[MACE-MPA-0 (machine-learned potential)] Ti3Ni4Ge4 (space group Immm): atomic volume = 14 Å^3/atom
[PBEsol+D3(BJ)] CdGeN2 (space group I-42d), (110) surface, 6.9 Å film (remark: doubtful: it includes the strain energy of another functional's geometry): E_surf = 2.0 J m⁻²
[PBEsol] Ca2Cu3Ge (space group P63/mmc, No. 194), (10-10) facet, film 13.8 angstroms in thickness: E_surf = 0.9 J m⁻²
[r²SCAN] AlMn (space group Pm-3m, No. 221), Mg_{Mn} center, 1 in every 16 substituted: density of states N(E) averaged over approximately E_F ± 0.4 eV = 0.488 states/eV per atom, spin polarization ratio near the Fermi energy = -40.55 %, largest atomic spin magnetic moment = 3.431 μ_B